DFT results

| Compound | Symmetry | System | Functional | Remark | Result |
|---|---|---|---|---|---|
| RuPd3 | Pm-3m, no. 221 | - | r²SCAN+rVV10 | - | heat of formation 0.2 eV atom⁻¹ |
| ZrAuAl | P6_3/mmc, no. 194 | +1.5% uniaxial strain along [11-20] | r2SCAN | without LO-TO splitting | highest optical phonon frequency at Γ 327 cm-1 |
| MgCd2Bi2 | P-3m1, no. 164 | - | MACE-MPA-0 (machine-learned potential) | - | heat of formation 0.0 eV atom⁻¹ |
| hexagonal vanadium diboride | - | +1.5% uniaxial strain along [0001] | r2SCAN | - | min. optical phonon freq. at Γ (imag. as negative) 469.6 cm-1 |
| Ca2C3 | Pnnm, no. 58 | - | PBEsol | - | min. optical phonon freq. at Γ (imag. as negative) 52.80 cm-1; mean electronic dielectric constant ε_∞ 6.185; directionally averaged long-wavelength refractive index 2.487 |
| SrCaSc2P2O2 | Pm, no. 6 | - | r²SCAN+rVV10 | - | average volume per atom 22 Å^3/atom |
| Hf4PtZn | P4/mmm, no. 123 | - | LAK | - | heat of formation -0.5 eV atom⁻¹ |
| SiC | Cmmm | - | rev-vdW-DF2 | - | min. optical phonon freq. at Γ (imag. as negative) 244.3 cm-1 |
| Mg2Zn3SSe4 | R3m, no. 160 | -1.6% biaxial strain in the (10-10) plane | r2SCAN | - | calculated minimum direct band gap 2.160 eV |
| Li2AgF3 | Immm, no. 71 | - | PBEsol | - | min. optical phonon freq. at Γ (imag. as negative) -189.2 cm-1; mean electronic dielectric constant ε_∞ 2.926; directionally averaged long-wavelength refractive index 1.710 |
| BeHg3S4 | I-42m, no. 121 | - | HLE16 | - | mean electronic dielectric constant ε_∞ 6.258; directionally averaged long-wavelength refractive index 2.502 |
| ZnCd3Hg2Se4Te2 | Cm | - | M06 | - | calculated band gap 0.6 eV |